First-principles data

| Formula | Space group | Functional | Calculated excess of the least direct gap over the band gap, by the optimally tuned hybrid [eV] |
|---|---|---|---|
| Sr₂TeF₂ | #139 | an optimally tuned hybrid (PBE-based, with a spin-orbit correction) | 0.14 |